Compound  Space group  Case  Functional  Remark  Defect formation energy [eV]
TiTaRu2  P4/mmm  neutral Ta vacancy, 32-atom cell, from the pure elements  MACE-MPA-0 (machine-learned potential)  -  1.7
A15 Nb3Sn  Pm-3n  neutral Sn vacancy, 32-atom cell, Sn-rich  LAK  doubtful: it includes the strain energy of another functional's geometry  4.0
In2GaAlN4  No. 82  neutral Al-on-In antisite (site 1 of 2), 32-atom cell, from the pure elements  PBE  doubtful: it includes the strain energy of another functional's geometry  -2.9
Sb2Se2Te  No. 166  neutral Sb self-interstitial, 35-atom cell, from the pure elements  PET-OMat-S (machine-learned potential)  doubtful: it includes the strain energy of another functional's geometry  2.6
perovskite KMgF3  Pm-3m  neutral K vacancy, 40-atom cell, from the pure elements  PBEsol  -  6.6
L12 CuPt3  Pm-3m  neutral Cu vacancy, 32-atom cell, Pt-rich  PBE  -  0.7
Ti3AlN4  No. 156  neutral vacant Al site, 32-atom cell, from the pure elements  r2SCAN  -  2.4
HfSn3S8  R-3m  neutral S vacancy (next to 3 Sn), 24-atom cell, from the pure elements  PBE  -  0.9
rhombohedral graphite (carbon)  No. 166  neutral Li interstitial, under -0.75% of biaxial strain in the (0001) plane, 32-atom cell, from the pure elements  r2SCAN  doubtful: it includes the strain energy of another functional's geometry  0.1
InSb3S6  No. 8  neutral vacant S site (site 2 of 6), 30-atom cell, from the pure elements  PBE+D3(BJ)  -  1.6
CsBe2BO3F2  No. 155  neutral Cs self-interstitial, 36-atom cell, from the pure elements  r2SCAN  doubtful: it includes the strain energy of another functional's geometry  2.9
NbW2MoS8  No. 156  neutral vacant S site (site 8 of 8), 36-atom cell, from the pure elements  PET-OMat-S (machine-learned potential)  doubtful: it includes the strain energy of another functional's geometry  2.8